Simulation summary

r²SCAN+rVV10 gives a film of Cu(110) (Fm-3m) on NaAlF4(010) (Cmcm) a shortest interfacial contact distance of 2.36 Å and an interface dipole Δ of 1.71 eV.